strained cells' levels (r2SCAN, without spin-orbit coupling) predicts that Mg2GeTe4 (Pnma, No. 62) (temperature: 900, bands: hse06, carriers: holes, doping: 19) has a hole deformation potential Ξ_h of 2.0 eV.